orthorhombic LaIn₄ in Imma by r²SCAN => mean atomic volume 26.7 Å^3/atom
orthorhombic Ca₄(CN₂)N₂ in Pnma by r²SCAN => formation energy -1.01 eV per atom